formula & symmetry & case & functional & nearest-neighbour distance d$_{NN}$ of Hf (neighbour: N), charge 0 [Å] & off-center distance of the Hf dopant, charge state 0 [Å] & nearest-neighbour distance d$_{NN}$ of Hf (neighbour: N), charge -1 [Å] & off-center distance of the Hf dopant, charge state -1 [Å] \\
\hline
Al7BN8 & Cm & Hf on Al's site, an ordered alloy, on the 4b site with 4 N neighbours at a mean 1.90 Å & r²SCAN & 2.05 & 0.16 & 2.05 & 0.15 \\